First-principles data

formula	symmetry	theory	formation energy [eV per atom]	experiment
SrFeBO<sub>4</sub>	P6<sub>3</sub>	r²SCAN+U	-2.52	-
KEr<sub>2</sub>CuSe<sub>4</sub>	Cmcm	r2SCAN	-1.75	-
MnCl<sub>2</sub>	R-3m	PBE	-1.11	formation enthalpy -473 kJ/mol (298 K)
Gd2PtGe	Amm2	r2SCAN	-1.10	-
U9N8	C2/m	r2SCAN	-1.38	-
LaMnRuO6	P312	r2SCAN	-2.23	-
SrGa<sub>2</sub>Se<sub>4</sub>	Cc	r²SCAN+D3	-1.20	-
Cs<sub>2</sub>NaNbSn<sub>5</sub>	Cmcm	PBE	-0.18	-